Formula  Space group  Case  Functional  Formation energy E_f [eV]
V4Se3S  No. 187  v_V^0, V-rich  r²SCAN  1.40
lanthanum titanium oxide La4Ti3O12  No. 148  V_O^0, O-rich  r²SCAN  6.06
Zr6PtCd  F4132  neutral Cd vacancy, Cd-rich  r²SCAN  3.29
cadmium iodide CdI  No. 164  V_Cd^0, Cd-rich  r2SCAN+rVV10  0.79
strontium lanthanum ruthenium oxide SrLaRu2O6  No. 31  V_O^0, O-rich  r²SCAN  4.02
NaSr3SnSe3  I-43m  neutral Se vacancy, Se-rich  r²SCAN  4.88
lithium barium bismuth selenide LiBa2BiSe  No. 194  V_Se^0, Se-rich  r2SCAN+rVV10  5.13
barium cobalt nitride BaCoN  No. 62  V_N^0, N-rich  r²SCAN  2.88
ScMoO3  R3c  neutral Mo vacancy, Mo-rich  r2SCAN+U  3.17
Ti-Cu-Ag compound Ti3Cu2Ag  No. 129  V_Cu^0, Cu-rich  r²SCAN  1.18
magnesium zirconium nitride MgZrN2  No. 166  V_N^0, N-rich  r²SCAN  3.73
Ti-Cu-Au compound Ti4CuAu3  No. 25  V_Cu^0, Cu-rich  DFT-LDA  1.87
cobalt difluoride  No. 136  V_Co^0, Co-rich  r2SCAN+U  5.24
Ba3NiO4  R-3  neutral Ni vacancy, Ni-rich  r2SCAN+U  3.13
rhombohedral LaAlO3  R-3c  neutral O vacancy, O-rich  GGA-PBEsol  6.27
titanium tungsten nitride TiWN2  No. 194  V_N^0, N-rich  r²SCAN  0.94